{"formula": "polar orthorhombic (Pca21) Hf0.5Zr0.5O2 with Gd on 6.25% of the cation sites, Ga on 6.25% of the cation sites and compensating vacancies on 3.12% of the O sites", "case": "stress-free, one quasi-random Hf14Zr14Gd2Ga2O62 cell, single domain, axis 1 the long one and 3 along the polarization as counted from fluorite", "xc": "r²SCAN+rVV10", "remark": "not checked against measurements", "elastic stiffness C11 [GPa]": 349, "elastic stiffness C22 [GPa]": 386, "elastic stiffness C33 [GPa]": 380, "elastic stiffness C23 [GPa]": 132, "elastic stiffness C13 [GPa]": 118, "elastic stiffness C12 [GPa]": 143}
{"formula": "a-GaZnO (Ga:Zn = 1:5)", "case": "Zn atom (bonded to 4 O; 3.00 Å from the defect) at interstitial H (charge -1; as H on metal; nearest metals Zn at 1.6 Å, Zn at 2.7 Å, Zn at 2.8 Å, Zn at 3.0 Å and Zn at 3.2 Å)", "xc": "r2SCAN", "remark": "not checked against measurements; a learned potential made the glass; usually not the lowest form at this charge; includes a lasting rearrangement of the glass; without the cell's charged background, about 0.2 eV higher per unit of positive charge; with the core hole its sign may differ", "Zn 1s binding energy shift without final-state effects, relative to the Zn average in the defect-free film [eV]": 0.14, "Zn 1s binding energy shift in the initial-state approximation, relative to the same atom without the defect [eV]": -0.07}
{"formula": "Ta2C", "sg": "#164", "case": "Ni interstitial migration", "xc": "RPBE on r²SCAN geometries", "remark": "not checked against measurements", "in-plane migration barrier, (001) plane [eV]": 2.66, "upper bound on the barrier to 3D long-range migration, E_m [eV]": 3.95, "highest saddle-point energy along the Ni diffusion path relative to bulk Ni [eV]": 6.18}
{"formula": "Pt2Si", "sg": "#139", "case": "missing Pt atom (v_Pt)", "xc": "RPBE + transition-state theory with r²SCAN vibrations", "remark": "the same calculation in r2SCAN missed its lab check on diffusion in compounds", "log10 D_defect (cm²/s) at 300 °C, in-plane (⊥ c)": -11.5}
{"formula": "HfO2 in the tetragonal P42/nmc structure with Nd replacing 6.25% of the cations, charge-balanced by vacancies on 1.56% of the O sites", "case": "polar-phase (001) in-plane lattice, ε_∥ = -2%, this phase in its lowest-energy epitaxial orientation, single quasirandom Hf30Nd2O63 supercell", "xc": "r²SCAN+rVV10", "remark": "the tetragonal cell is distorted, and is tetragonal only on average", "mean q_B(Nd) [e]": 2.22, "mean q_B(Hf) [e]": 2.73, "mean q_B(O) [e]": -1.37}
{"formula": "clean Ru(0001)", "case": "reaction [C4H9S]* + MoO2Cl2 → Cl* + [C4H9S]MoO2Cl* at a full inhibitor layer of butanethiol (bound by BuSH → C4H9S* + ½ H2; 5.7 per nm²), 1.57 nm² surface unit cell", "xc": "optB88-vdW//r²SCAN+rVV10", "remark": "not checked against measurements; the separated products may be too high", "ΔE_rxn (separated reactants → separated products) [eV]": 1.41}
{"formula": "a-InZnO (In:Zn = 1:5)", "case": "Zn atom (bonded to 4 O at 1.94 to 2.10 Å), defect-free, melt-quenched sample 2", "xc": "HSE06 on r²SCAN geometries", "remark": "such values missed their lab check; a learned potential made the glass; the sign means little, as η is near 1", "⁶⁷Zn quadrupolar coupling constant C_Q [MHz]": -14.9}
{"formula": "Ir7Mg4As6", "sg": "#229", "case": "r²SCAN geometry", "xc": "PBEsol + Boltzmann transport with a constant relaxation time", "remark": "the same calculation in r2SCAN missed its lab check on Hall coefficients for a constant mean free path", "ordinary R_H at 295 K (low-field limit, negative if electron-like) [×10⁻¹⁰ m³/C]": 1.33}